First-principles data

formula, case, method, remark, result
"vacancy-compensated Ti-doped Al0.75Sc0.25N in the layered hexagonal phase, kept flat, with 12.5% Ti and 4.17% vacancies per cation site", "fully relaxed, single Al28Sc12Ti6N48 SQS", r2SCAN+rVV10, -, volume per cation site 21.64 Å³; c/a ratio 1.251
Zn/Hf co-substituted wurtzite AlN with cation-site fractions of 16.7% Zn and 16.7% Hf, "(0001)-oriented film at +3% biaxial strain, single Al32Zn8Hf8N48 special quasirandom structure", r2SCAN+rVV10, -, volume per cation site 23.24 Å³; c/a ratio 1.480; mean internal parameter u 0.4009; mean in-plane stress (positive if tensile) 9.3 GPa
"vacancy-compensated Gd-doped Hf0.5Zr0.5O2 (monoclinic, P21/c) with 6.25% Gd on cation sites and 1.56% vacancies on O sites", "-1% biaxial strain relative to the polar phase's (001) plane, lowest-energy orientation for this phase, one Hf15Zr15Gd2O63 SQS cell", r2SCAN+rVV10, -, volume per cation site 34.55 Å³; mean in-plane stress (positive if tensile) -5.5 GPa
polar orthorhombic (Pca21) HfO2 with Lu on 18.8% of the cation sites and compensating vacancies on 4.69% of the O sites, "stress-free, one quasi-random Hf26Lu6O61 cell", r2SCAN+rVV10, the polar phase is strongly distorted; a more distorted form of the stress-free polar phase is lower, volume per cation site 33.65 Å³; mean polar displacement of the anions from their fluorite sites 0.172 Å
wurtzite Al0.75Sc0.25N alloyed with La at 8.33% of the cation sites, "(0001)-oriented film at -2% biaxial strain, single Al32Sc12La4N48 special quasirandom structure", r2SCAN+rVV10, -, volume per cation site 23.40 Å³; c/a ratio 1.610; mean internal parameter u 0.3844; mean in-plane stress (positive if tensile) -6.3 GPa
tetragonal (P42/nmc) Hf0.5Zr0.5O2 with Sn on 18.8% of the cation sites, "stress-free, one quasi-random Hf13Zr13Sn6O64 cell", r2SCAN+rVV10, -, volume per cation site 33.84 Å³
"ferroelectric orthorhombic phase of HfO2 with 75% Zr on cation sites, the dopants filling neighbouring cation layers perpendicular to [010] one after another", "uniform switching with interconversion of polar and spacer layers, Zr24Hf8O64 supercell, no external stress", r2SCAN+rVV10, another path to the same state is lower, volume per cation site (at the transition state) 36.08 Å³; calculated band gap (at the transition state) 5.2 eV
wurtzite Al0.75Sc0.25N alloyed with Ga at 25% of the cation sites, "fully relaxed, single Al24Sc12Ga12N48 SQS", r2SCAN+rVV10, -, volume per cation site 22.96 Å³; c/a ratio 1.570; mean internal parameter u 0.3873
Hf0.5Zr0.5O2 (polar orthorhombic Pca2₁) doped with Ca on 3.12% of the cation sublattice and charge-balanced by vacancies on 1.56% of O sites, "(001)-oriented film at -3% epitaxial strain, biaxial, one Zr16Hf15CaO63 special quasirandom structure, uniform switching through the t-phase", r2SCAN+rVV10, -, volume per cation site (at the transition state) 32.28 Å³; calculated band gap (at the transition state) 4.3 eV
antipolar orthorhombic (Pbca) ZrO2 with Gd on 6.25% of the cation sites and compensating vacancies on 1.56% of the O sites, "clamped to the polar phase's (111) plane at +2% biaxial strain, in its own lowest orientation, one quasi-random Zr30Gd2O63 cell", r2SCAN+rVV10, -, volume per cation site 34.89 Å³; mean in-plane stress (positive if tensile) 6.9 GPa
layered hexagonal (held flat) GaN with In on 33.3% of the cation sites, "clamped to the wurtzite phase's (0001) plane at +1% biaxial strain, one quasi-random Ga32In16N48 cell", r2SCAN+rVV10, -, volume per cation site 24.66 Å³; c/a ratio 1.544; mean in-plane stress (positive if tensile) -12.0 GPa
"oxygen-deficient ferroelectric o-phase HfO2 (Pca2_1), uncompensated, O-site vacancy fraction 3.12%", "epitaxially constrained to the polar phase's 0% biaxially strained (001) plane, in its own most stable orientation, Hf32O62 cell", r2SCAN+rVV10, -, volume per cation site 32.95 Å³; mean in-plane stress (positive if tensile) 0.0 GPa
"wurtzite Al0.75Sc0.25N doped with Ge (18.8% of cation sites), charge-compensated by cation vacancies (6.25% of cation sites)", "fully relaxed, single Al24Sc12Ge9N48 SQS", r2SCAN+rVV10, -, volume per cation site 22.76 Å³; c/a ratio 1.527; mean internal parameter u 0.4046
polar orthorhombic (Pca21) Hf0.5Zr0.5O2 with uncompensated vacancies on 1.56% of the O sites, "(111) film at +2% biaxial strain, one quasi-random Hf16Zr16O63 cell", r2SCAN+rVV10, -, volume per cation site 34.23 Å³; mean polar displacement of the anions from their fluorite sites 0.275 Å; mean in-plane stress (positive if tensile) 6.9 GPa
polar orthorhombic (Pca21) HfO2 with Ba on 3.12% of the cation sites and compensating vacancies on 1.56% of the O sites, "(111) film at +2% biaxial strain, one quasi-random Hf31BaO63 cell", r2SCAN+rVV10, -, volume per cation site 34.19 Å³; mean polar displacement of the anions from their fluorite sites 0.268 Å; mean in-plane stress (positive if tensile) 6.4 GPa
"wurtzite AlN with B on 8.33% of the cation sites, with the dopants filling whole columns along c", "stress-free, Al44B4N48 cell, lowest unconstrained path found for polarization reversal in 48 formula units", r2SCAN+rVV10, -, volume per cation site (at the transition state) 20.20 Å³; c/a ratio (at the transition state) 1.604; calculated band gap (at the transition state) 4.6 eV
Pca2₁ HfO2 with 6.25% Ti on the cation sites, "stress-free, one SQS (Hf30Ti2O64), homogeneous switching, polar layers become spacers and spacers become polar", r2SCAN+rVV10, -, volume per cation site (at the transition state) 34.82 Å³; calculated band gap (at the transition state) 3.8 eV
wurtzite AlN with Gd on 33.3% of the cation sites, "(0001) film at -1% biaxial strain, one quasi-random Al32Gd16N48 cell, lowest unconstrained path found for polarization reversal in 48 formula units", r2SCAN+rVV10, 4f levels left out, volume per cation site (at the transition state) 25.42 Å³; c/a ratio (at the transition state) 1.610; calculated band gap (at the transition state) 2.9 eV
"AlN:Ca,Zr (4.17 and 4.17 cat%, respectively), layered hexagonal structure with the layers fixed flat", "fully relaxed, single Al44Ca2Zr2N48 SQS", r2SCAN+rVV10, -, volume per cation site 20.31 Å³; c/a ratio 1.260
HfO2 (polar orthorhombic Pca2₁) doped with Al on 6.25% of the cation sublattice and charge-balanced by vacancies on 1.56% of O sites, "(001) film, biaxial strain ε = -2%, one Hf30Al2O63 quasirandom cell, lowest-lying unconstrained +P to −P path found, 32 f.u.", r2SCAN+rVV10, -, volume per cation site (at the transition state) 31.98 Å³; calculated band gap (at the transition state) 4.3 eV
"Hf0.5Zr0.5O2 in the tetragonal P42/nmc structure with La replacing 12.5% of the cations, charge-balanced by vacancies on 3.12% of the O sites", "+2% biaxial strain relative to the polar phase's (111) plane, lowest-energy orientation for this phase, one Hf14Zr14La4O62 SQS cell", r2SCAN+rVV10, "the tetragonal cell is distorted, and is tetragonal only on average", volume per cation site 35.22 Å³; mean in-plane stress (positive if tensile) 3.9 GPa
"vacancy-compensated Al-doped HfO2 (monoclinic, P21/c) with 12.5% Al on cation sites and 3.12% vacancies on O sites", "-2% biaxial strain relative to the polar phase's (001) plane, lowest-energy orientation for this phase, one Hf28Al4O62 SQS cell", r2SCAN+rVV10, -, volume per cation site 32.55 Å³; mean in-plane stress (positive if tensile) -5.5 GPa
Sn-doped tetragonal Hf0.5Zr0.5O2 (P42/nmc) with 6.25% of the cation sites substituted, "0% biaxial strain relative to the polar phase's (111) plane, lowest-energy orientation for this phase, one Hf15Zr15Sn2O64 SQS cell", r2SCAN+rVV10, -, volume per cation site 33.47 Å³; mean in-plane stress (positive if tensile) 0.0 GPa
HfO2 (polar orthorhombic Pca2₁) doped with Dy on 12.5% of the cation sublattice and charge-balanced by vacancies on 3.12% of O sites, "unstressed, one Hf28Dy4O62 SQS, uniform polarization inversion, SA-type oxygen displacement across the cation planes, Pbcm structure on the path", r2SCAN+rVV10, 4f levels left out, volume per cation site (at the transition state) 33.39 Å³; calculated band gap (at the transition state) 3.8 eV